Calculated properties

(-111) HfF$_4$, reaction Hf(hfac)2* + 2 F* → Hf vacancy + HfF2(hfac)2(g) at a top Hf atom (originally bonded to 6 F), simulation cell with a 1.78 nm² cross-section parallel to the surface / HSE06-D3(BJ)//r2SCAN+rVV10 (remark: not checked against measurements) / energy to desorb the etch product: 3.14 eV
α-Al$_2$O$_3$ (0001), clean surface, reaction AlCl3(DME)* + 3 H* (on O) → Al vacancy holding 3 H + AlCl3(DME)(g) (DME = 1,2-dimethoxyethane) at a top Al atom (originally bonded to 3 O), simulation cell with a 1.37 nm² cross-section parallel to the surface / r2SCAN+rVV10 (remark: not checked against measurements; a state may be metastable) / energy to desorb the etch product: 3.60 eV
ZnF2(110) with one added ZnF2 unit, reaction Zn(Me2amd)* + F* → ZnF(Me2amd)(g) (Me2amd = N,N'-dimethylacetamidinate) at the added Zn atom (originally bonded to 5 F), 1.65 nm² cell / rev-vdW-DF2//r2SCAN+rVV10 (remark: not checked against measurements) / energy to desorb the etch product: 2.22 eV
(110) surface of iron with one adatom, reaction FeCl2(PMe3)* → FeCl2(PMe3)(g) at the added Fe atom (originally bonded to 4 Fe), simulation cell with a 1.44 nm² cross-section parallel to the surface / r2SCAN+rVV10 (remark: not checked against measurements; a ligand lies nearer to the terrace than to the adatom; a state may be metastable) / energy to desorb the etch product: 4.12 eV
α-AlF$_3$ (11-20), reaction AlI2* + F* → Al vacancy + AlFI2(g) at a top Al atom (originally bonded to 5 F), simulation cell with a 1.39 nm² cross-section parallel to the surface / HSE06-D3(BJ)//r2SCAN+rVV10 (remark: not checked against measurements; a state may be metastable) / energy to desorb the etch product: 3.40 eV
NiF2(110), reaction Ni(PMe3)* + 2 F* → Ni vacancy + NiF2(PMe3)(g) at a top Ni atom (originally bonded to 5 F), 1.20 nm² cell / HSE06-D3(BJ)//r2SCAN+rVV10 (remark: not checked against measurements; a structure isn't fully relaxed; another spin state is close in energy) / energy to desorb the etch product: 5.97 eV
GaF$_3$(01-12) slab at its fivefold-coordinated site, reaction GaBr2* + F* → Ga vacancy + GaFBr2(g) at a top Ga atom (originally bonded to 5 F), simulation cell with a 2.01 nm² cross-section parallel to the surface / HSE06-D3(BJ)//r2SCAN+rVV10 (remark: not checked against measurements; a state may be metastable) / energy to desorb the etch product: 3.20 eV
LaF3(0001), reaction La(tfac)* + 2 F* → La vacancy + LaF2(tfac)(g) (tfac = trifluoroacetylacetonate) at a top La atom (originally bonded to 9 F), 1.33 nm² cell / rev-vdW-DF2//r2SCAN+rVV10 (remark: not checked against measurements) / energy to desorb the etch product: 5.04 eV
(111) CaF$_2$, reaction Ca(NMe2)2* → Ca vacancy + Ca(NMe2)2(g) at a top Ca atom (originally bonded to 7 F), simulation cell with a 1.52 nm² cross-section parallel to the surface / r2SCAN+rVV10 (remark: not checked against measurements; a state may be metastable) / energy to desorb the etch product: 5.52 eV
β-ZrF$_4$(100) with one extra ZrF$_4$ unit, reaction Zr(acnac)2* + 2 F* → ZrF2(acnac)2(g) (acnac = 4-iminopent-2-en-2-olate) at the added Zr atom (originally bonded to 6 F), simulation cell with a 1.54 nm² cross-section parallel to the surface / ωB97M-V//r2SCAN+rVV10 (remark: not checked against measurements) / energy to desorb the etch product: 3.32 eV
(111) BaF$_2$, reaction Ba(Me2amd)* + F* → Ba vacancy + BaF(Me2amd)(g) (Me2amd = N,N'-dimethylacetamidinate) at a top Ba atom (originally bonded to 7 F), simulation cell with a 1.48 nm² cross-section parallel to the surface / rev-vdW-DF2//r2SCAN+rVV10 (remark: not checked against measurements) / energy to desorb the etch product: 4.78 eV
ScF$_3$(100) slab at its fivefold-coordinated site, reaction Sc(OH)* + 2 F* → Sc vacancy + ScF2(OH)(g) at a top Sc atom (originally bonded to 5 F), simulation cell with a 1.62 nm² cross-section parallel to the surface / RPBE//r2SCAN+rVV10 (remark: not checked against measurements; includes a rearrangement of the surface; the vacancy's form may be peculiar to r2SCAN+rVV10) / energy to desorb the etch product: 4.61 eV
fluorinated monoclinic HfO$_2$(-111) surface at a F coverage of 18.3 nm⁻², reaction Hf(OCH3)* + 3 F* → Hf vacancy + HfF3(OCH3)(g) at a top Hf atom (originally bonded to 6 F; already out on the surface, 6.3 Å from its lattice site), rebuilt surface geometry, in-plane cell area 1.31 nm² / ωB97M-V//r2SCAN+rVV10 (remark: not checked against measurements; includes a rearrangement of the surface; the surface has many rebuilt forms, and lower ones may exist; the surface is metastable, as it has a lower form) / energy to desorb the etch product: 2.87 eV
(10-10) LaCl$_3$, reaction La(dmae)3* → La vacancy + La(dmae)3(g) (dmae = 2-dimethylaminoethoxide) at a top La atom (originally bonded to 8 Cl), simulation cell with a 1.96 nm² cross-section parallel to the surface / RPBE//r2SCAN+rVV10 (remark: not checked against measurements) / energy to desorb the etch product: 0.85 eV
SnF4(001), reaction Sn(HCOO)3* + F* → Sn vacancy + SnF(HCOO)3(g) at a top Sn atom (originally bonded to 6 F), 1.65 nm² cell / RPBE//r2SCAN+rVV10 (remark: not checked against measurements) / energy to desorb the etch product: 0.28 eV
clean bixbyite Y$_2$O$_3$(111), reaction Y(OCH3)3* + 3 H* (on O) → Y vacancy holding 3 H + Y(OCH3)3(g) at a top Y atom (originally bonded to 5 O), simulation cell with a 1.94 nm² cross-section parallel to the surface / HSE06-D3(BJ)//r2SCAN+rVV10 (remark: not checked against measurements) / energy to desorb the etch product: 7.45 eV
(100) surface of HfF$_4$ with one extra HfF$_4$ unit, reaction Hf(CO)* + 4 F* → HfF4(CO)(g) at the added Hf atom (originally bonded to 6 F), simulation cell with a 1.52 nm² cross-section parallel to the surface / rev-vdW-DF2//r2SCAN+rVV10 (remark: not checked against measurements) / energy to desorb the etch product: 1.56 eV
clean bixbyite Sc$_2$O$_3$(111), reaction Sc(hfac)3* + 3 H* (on O) → Sc vacancy holding 3 H + Sc(hfac)3(g) at a top Sc atom (originally bonded to 5 O), simulation cell with a 1.67 nm² cross-section parallel to the surface / ωB97M-V//r2SCAN+rVV10 (remark: not checked against measurements; a state may be metastable; crowded by its periodic images; the last uptake includes an O atom's return to its site) / energy to desorb the etch product: 5.25 eV
(111) CdF$_2$, reaction CdH* + F* → Cd vacancy + CdHF(g) at a top Cd atom (originally bonded to 7 F), simulation cell with a 1.50 nm² cross-section parallel to the surface / HSE06-D3(BJ)//r2SCAN+rVV10 (remark: not checked against measurements; a state may be metastable) / energy to desorb the etch product: 2.81 eV
(10-14) MnCl$_2$, reaction Mn(CNCH3)2* + 2 Cl* → Mn vacancy + MnCl2(CNCH3)2(g) at a top Mn atom (originally bonded to 5 Cl), simulation cell with a 1.58 nm² cross-section parallel to the surface / rev-vdW-DF2//r2SCAN+rVV10 (remark: not checked against measurements; a state may be metastable) / energy to desorb the etch product: 1.99 eV
rutile SnO$_2$(110) fluorinated to a coverage of 9.3 F atoms/nm², reaction Sn(NH3)* + 4 F* → Sn vacancy + SnF4(NH3)(g) at a top Sn atom (originally bonded to 5 O and 1 F), simulation cell with a 1.29 nm² cross-section parallel to the surface / RPBE//r2SCAN+rVV10 (remark: not checked against measurements; a state may be metastable; sensitive to the slab's thickness) / energy to desorb the etch product: 1.97 eV
clean β-Ga$_2$O$_3$(010) surface, reaction GaCl3(en)* + 3 H* (on O) → Ga vacancy holding 3 H + GaCl3(en)(g) (en = ethylenediamine) at a top Ga atom (originally bonded to 3 O), simulation cell with a 1.37 nm² cross-section parallel to the surface / rev-vdW-DF2//r2SCAN+rVV10 (remark: not checked against measurements; a state may be metastable; the surface is metastable, as it has a lower form) / energy to desorb the etch product: 3.47 eV